First-principles data

Task: estimate the r²SCAN result for ZnGa$_{8}$ in I4/mmm, no. 139.
Answer: volume-specific absorption cross-section σ$_{abs}$/V of a small sphere in H₂O (400–700 nm) 1.7 μm²/μm³ and volume-specific absorption cross-section σ$_{abs}$/V of a small sphere in H₂O (700–1350 nm) 0.59 μm²/μm³

Task: estimate the r²SCAN result for Sc$_{6}$C$_{2}$NS$_{2}$ in C2/m, no. 12.
Answer: electric field gradient V$_{zz}$ at C 0.34 ×10²¹ V/m², η$_{Q}$(C) 0.25, electric field gradient V$_{zz}$ at N 0.40 ×10²¹ V/m², η$_{Q}$(N) 0.30, N NQCC (absolute value) 0.197 MHz and highest N NQR frequency 0.162 MHz

Task: estimate the r²SCAN result for AuZnAl in F$\bar{4}$3m, no. 216.
Answer: Au 5d orbital occupancy per atom 9.6, Au 5d-band center vs. E$_{F}$ (occupied states) -5.74 eV, Zn 3d orbital occupancy per atom 10, Zn 3d-band center vs. E$_{F}$ (occupied states) -7.48 eV, Al 3p orbital occupancy per atom 2.6 and Al 3p-band center vs. E$_{F}$ (occupied states) -3.45 eV

Task: estimate the HSE06 result for CeSeS in Immm, no. 71.
Answer: theoretical bandgap 0.00 eV

Q: What does r²SCAN give for SrGeO$_{2}$S in Cmcm, no. 63?
A: The average QTAIM charge of Sr is 1.63 e, the average QTAIM charge of Ge is 2.22 e, the average QTAIM charge of O is -1.33 e and the average QTAIM charge of S is -1.19 e.

Q: What does r2SCAN+rVV10 give for YScSb in I4/mmm?
A: The bare conduction-electron plasma energy E$_{p}$ is 2.87 eV, the minimum unscreened ħω_p over polarizations is 2.21 eV, the lowest bulk plasmon energy is 14.79 eV, the opaque-surface solar absorptance α$_{sol}$ is 58 %, the fraction of daylight transmitted by a 10-nm-thick film is 46 % and the spectral width of the hyperbolic regime is 0.00 eV.

Q: What does r²SCAN give for Zr6Zn23 in Fm-3m?
A: The ε$_{2}$ at 3 eV excluding the intraband (Drude) term is 15 and the ε$_{2}$ at 5 eV excluding the intraband (Drude) term is 8.7.

Task: estimate the r²SCAN result for LiZnPdF$_{6}$ in P4$_{2}$nm, no. 102.
Answer: effective density of states in the valence band at 300 K 3.3e+21 cm^-3, splitting between the top valence band and the next same-spin band 0.00 eV and separation of the valence-band edges of the two spin channels 1.05 eV